Calculated properties

crystal; space group; system; functional; remark; result
gaseous SH(OEt); -; name: ethoxohydridosulfur; G0W0@ωB97X-D3(BJ)//ωB97X-D3(BJ); -; "E_B of occupied level 1 (numbered from the HOMO, degenerate levels grouped) 9.5 eV; E_B of occupied level 2 (numbered from the HOMO, degenerate levels grouped) 10.9 eV; E_B of occupied level 3 (numbered from the HOMO, degenerate levels grouped) 12.5 eV; E_B of occupied level 4 (numbered from the HOMO, degenerate levels grouped) 13.2 eV; E_B of occupied level 5 (numbered from the HOMO, degenerate levels grouped) 14.0 eV; E_B of occupied level 6 (numbered from the HOMO, degenerate levels grouped) 14.6 eV"
monoclinic ZrO2; P21/c; Al on Zr's site next to La on Zr's site, charge -1, spin 1/2, about C1 symmetry, nucleus: Zr with 7 O at 2.08 to 2.22 Å, 3.1 Å from the atom with the most spin; DFT-HSE06; "this charge is never the stable one; the isotropic part is numerically unsure by about 3 MHz; the isotropic part lacks core polarization"; isotropic ⁹¹Zr HFCC 5.66 MHz
amorphous indium gallium oxide with an atomic In:Ga ratio of 1:2; -; "Ga atom (bonded to 6 O; to 5 O without the defect; 2.35 Å from the defect) at interstitial H (charge -1; as a hydroxyl; nearest metals Ga at 2.3 Å, Ga at 2.5 Å, In at 2.5 Å, Ga at 2.9 Å and In at 3.0 Å)"; HSE06 on r2SCAN geometries; "such values missed their lab check; a learned potential made the glass; metals trap two of the electrons, and in HSE06 such forms are almost never as stable as charge +1; includes a lasting rearrangement of the glass; the sign means little, as η is near 1"; C_Q (e²qQ/h) of ⁷¹Ga 12.6 MHz
TaN; P-62m; dissolved Sn, rich limits set by the pure elements or spontaneous vacancies, ignoring other compounds; PBEsol on r2SCAN geometries; "not checked against measurements; may not be converged with the cell's size; this route is in doubt"; "Ta-rich equilibrium activation enthalpy of interstitial diffusion, with its most stable site as the zero of energy 10.53 eV; N-rich equilibrium activation enthalpy of interstitial diffusion, with its most stable site as the zero of energy 13.22 eV"
sapphire (aluminum oxide); -; Hf atom occupying an Al lattice site adjacent to a native O interstitial, charge -1, C1 symmetry, local vibrational mode: the highest of 3; HSE06 at r2SCAN's lattice; its lab check passed, but had no case like this; harmonic mode frequency ω (80-site supercell, Brillouin zone sampled at one point) 994 cm^-1
a free-standing (101) film of 6 cation layers cut from rutile (P42/mnm) GeO2; -; 2×1 cell, with 1 × (3 O replaced by 2 N) on each face per 46 Å² cell; r2SCAN+rVV10; "not checked against measurements; the k-mesh can miss a band edge"; "two-surface average ionization energy (IE) 7.70 eV; electron affinity E_vac − E_C (avg. of both sides) 5.53 eV; theoretical electronic band gap (counting any surface states) 2.17 eV"
Al_Mg-doped MgZnO2 (Pmc2_1, 3.12% of Mg sites, 6.6×10^20 cm^-3); -; long-range-ordered alloy, regularly spaced neutral dopants, constrained to the pristine r2SCAN cell, no SO coupling; DFT-r2SCAN; the same calculation in HSE06 missed its lab check; theoretical doping-induced band gap change between the host-like band edges -0.044 eV
diffusion of hydrogen in bulk iridium; -; -; DFT-r2SCAN; this method missed its lab check; "relative stability of substitutional H (energy above the lowest-energy H state there) 0.68 eV; relative energy of interstitial H, referenced to the most stable H state there 0.00 eV"
layered hexagonal phase of AlN containing magnesium at 16.7% and hafnium at 16.7% of the cation sites, constrained to stay flat; -; epitaxially strained to the (0001) plane of the wurtzite phase at +1% biaxial strain, single Al32Mg8Hf8N48 SQS; DFT-PBEsol; not checked against measurements; energy relative to the wurtzite film 161.2 meV per formula unit
otherwise clean (110)-oriented GaAs surface; -; "reaction H2(g) + Cl* → H* + HCl(g) (exchange with a surface group; the molecule's H atom bonds to the surface group's Cl atom, and the rest of the molecule stays on the surface) at a surface Ga atom, As-H at a neighbouring site, 1.35 nm² periodic surface cell"; ωB97M-V//r2SCAN+rVV10; not checked against measurements; "E_ads of the unreacted molecule (negative = bound) -0.15 eV; reaction energy from separated reactants to separated products 1.09 eV"
Al3Sc; Pm-3m; L12 structure, in shear on (110) along [001], other stresses relaxed; DFT-r2SCAN; -; stiffness of the softest long-wavelength acoustic mode at a shear strain of 21% 9.0 GPa
amorphous 10:1:1 indium-gallium-zinc oxide; -; "O atom (bonded to 4 In; 3.41 Å from the defect) at an O vacancy (charge +2; the missing O was bonded to 4 In; nearest metals In at 2.1 Å, In at 2.2 Å, In at 2.5 Å, In at 2.7 Å and In at 3.0 Å)"; HSE06 on r2SCAN geometries; "such values missed their lab check; a learned potential made the glass; includes a lasting rearrangement of the glass"; C_Q (e²qQ/h) of ¹⁷O 2.95 MHz